{"formula": "cadmium antimonide CdSb₂", "sg": "I4₁22", "case": "electrons in the conduction band", "xc": "r2SCAN with spin–orbit coupling", "remark": "The undoped crystal's own electrons and holes change the coefficient by 10 μV/K or more up to 10¹⁸ per cm³ at 300 K, up to 10¹⁹ at 600 K and up to 10¹⁹ at 900 K, and the second set's often at heavier doping and lower temperature too. Those values hang on the gap, and on giving electrons and holes the same relaxation time. r2SCAN usually makes a gap too narrow. HSE06 gives these bands a gap of 0.34 eV", "thermoelectric power at 300 K and a carrier density of 1e+18 cm⁻³ [uV/K]": -234, "thermoelectric power at 300 K and a carrier density of 1e+19 cm⁻³ [uV/K]": -102, "thermoelectric power at 300 K and a carrier density of 1e+20 cm⁻³ [uV/K]": -38}
{"formula": "SbS₂", "sg": "C2/m", "xc": "HSE06 with spin–orbit coupling", "intrinsic carrier concentration at 900 K [cm⁻³]": 3.8e+15}
{"formula": "mercury cadmium sulfide HgCd₂S₃", "sg": "Cc", "case": "hole transport", "xc": "r2SCAN with spin–orbit coupling", "remark": "The undoped crystal's own electrons and holes change the coefficient by 10 μV/K or more up to 10¹⁸ per cm³ at 900 K, and the second set's often at heavier doping and lower temperature too. Those values hang on the gap, and on giving electrons and holes the same relaxation time. r2SCAN usually makes a gap too narrow. HSE06 gives these bands a gap of 1.51 eV", "maximum PF/τ at 300 K [×10¹⁰ W/(m K² s)]": 16, "maximum PF/τ at 600 K [×10¹⁰ W/(m K² s)]": 42, "maximum PF/τ at 900 K [×10¹⁰ W/(m K² s)]": 66}
{"formula": "NaCa₂IO₆", "sg": "P2₁/c", "case": "T = 600 K", "xc": "r2SCAN", "50% thermal conductivity accumulation frequency [cm-1]": 62, "90% thermal conductivity accumulation frequency [cm-1]": 240}
{"formula": "BaAg₂GeTe₃S", "sg": "P1", "xc": "HSE06 with spin–orbit coupling", "lowest principal conductivity over scattering time at 300 K without doping [×10¹⁸ per Ω m s]": 2.8e-06, "lowest principal conductivity over scattering time at 600 K without doping [×10¹⁸ per Ω m s]": 0.0041, "lowest principal conductivity over scattering time at 900 K without doping [×10¹⁸ per Ω m s]": 0.058}
{"formula": "tetragonal TlInTe₂", "xc": "r2SCAN with spin–orbit coupling", "remark": "The undoped crystal's own electrons and holes change the coefficient by 10 μV/K or more up to 10¹⁸ per cm³ at 600 K and up to 10¹⁹ at 900 K, and the second set's often at heavier doping and lower temperature too. Those values hang on the gap, and on giving electrons and holes the same relaxation time. r2SCAN usually makes a gap too narrow. HSE06 gives these bands a gap of 0.84 eV", "S (undoped, τ ∝ 1/DOS, 300 K) [uV/K]": -404, "S (undoped, τ ∝ 1/DOS, 600 K) [uV/K]": -75, "S (undoped, τ ∝ 1/DOS, 900 K) [uV/K]": -10}
{"formula": "Th2N2S", "sg": "P-3m1", "case": "electrons", "xc": "r2SCAN with spin–orbit coupling", "maximum PF/τ at 300 K [×10¹⁰ W/(m K² s)]": 5.1, "maximum PF/τ at 600 K [×10¹⁰ W/(m K² s)]": 17, "maximum PF/τ at 900 K [×10¹⁰ W/(m K² s)]": 31}
{"formula": "thallium lutetium telluride TlLuTe₂", "sg": "R-3m", "case": "T = 300 K", "xc": "r2SCAN+rVV10", "50% thermal conductivity accumulation frequency [cm-1]": 29, "90% thermal conductivity accumulation frequency [cm-1]": 106}
{"formula": "ordered Cd₀.₅Zn₀.₅O", "sg": "Pna2₁", "xc": "r2SCAN", "heat capacity per unit mass at constant volume and 298 K [J g⁻¹ K⁻¹]": 0.393}
{"formula": "strontium silver vanadium oxide SrAg₂V₄O₁₂", "sg": "P4/nbm", "case": "hole transport", "xc": "HSE06 with spin–orbit coupling", "remark": "The holes are so heavy that they may hop rather than move in bands, which the calculation assumes", "thermoelectric power at 300 K and a carrier density of 1e+18 cm⁻³ [uV/K]": 717, "thermoelectric power at 300 K and a carrier density of 1e+19 cm⁻³ [uV/K]": 519, "thermoelectric power at 300 K and a carrier density of 1e+20 cm⁻³ [uV/K]": 323, "thermoelectric power at 300 K and a carrier density of 1e+21 cm⁻³ [uV/K]": 137}
{"formula": "ZnC4N6", "sg": "Pnma", "case": "holes", "xc": "r2SCAN with spin–orbit coupling", "remark": "The holes are so heavy that they may hop rather than move in bands, which the calculation assumes", "thermoelectric power at 900 K and a carrier density of 1e+18 cm⁻³ [uV/K]": 867, "thermoelectric power at 900 K and a carrier density of 1e+19 cm⁻³ [uV/K]": 669, "thermoelectric power at 900 K and a carrier density of 1e+20 cm⁻³ [uV/K]": 470, "thermoelectric power at 900 K and a carrier density of 1e+21 cm⁻³ [uV/K]": 271}
{"formula": "ordered Ge₀.₁₂₅Si₀.₈₇₅O₂", "sg": "P3₁21", "xc": "r2SCAN", "highest longitudinal-optic (LO) polar mode frequency [cm-1]": 1223}
{"formula": "ordered Hg₀.₇₅Zn₀.₂₅S", "sg": "P-43m", "case": "hole transport", "xc": "r2SCAN with spin–orbit coupling", "remark": "The undoped crystal's own electrons and holes change the coefficient by 10 μV/K or more up to 10¹⁹ per cm³ at 600 K and up to 10¹⁹ at 900 K, and the second set's often at heavier doping and lower temperature too. Those values, of which some even have their sign reversed, hang on the gap, and on giving electrons and holes the same relaxation time. r2SCAN usually makes a gap too narrow. HSE06 gives these bands a gap of 1.04 eV", "thermoelectric power at 600 K and a carrier density of 1e+18 cm⁻³ [uV/K]": 141, "thermoelectric power at 600 K and a carrier density of 1e+19 cm⁻³ [uV/K]": 482, "thermoelectric power at 600 K and a carrier density of 1e+20 cm⁻³ [uV/K]": 299, "thermoelectric power at 600 K and a carrier density of 1e+21 cm⁻³ [uV/K]": 123}
{"formula": "ordered Ga₀.₇₅Al₀.₂₅N", "sg": "Pm", "xc": "r2SCAN", "mass-specific heat capacity at 300 K [J g⁻¹ K⁻¹]": 0.466}
{"formula": "Mn-Ga compound Mn₅Ga₆", "sg": "C2/m", "xc": "r2SCAN", "remark": "without LO-TO splitting", "highest Γ-point phonon frequency [cm-1]": 248}
{"formula": "Cu₂GeTe₃", "sg": "Imm2", "xc": "r2SCAN with spin–orbit coupling", "remark": "The undoped crystal's own electrons and holes change the coefficient by 10 μV/K or more up to 10²¹ per cm³ at 300 K, up to 10²¹ at 600 K and up to 10²¹ at 900 K, and the second set's often at heavier doping and lower temperature too. Those values, of which some even have their sign reversed, hang on the overlap, and on giving electrons and holes the same relaxation time. r2SCAN can close a real gap", "thermoelectric power of the undoped crystal parallel to the a axis at 300 K [uV/K]": -10, "thermoelectric power of the undoped crystal parallel to the a axis at 600 K [uV/K]": -18, "thermoelectric power of the undoped crystal parallel to the a axis at 900 K [uV/K]": -23, "Seebeck coefficient along b at zero doping and T = 300 K [uV/K]": -7, "Seebeck coefficient along b at zero doping and T = 600 K [uV/K]": -9, "Seebeck coefficient along b at zero doping and T = 900 K [uV/K]": -2}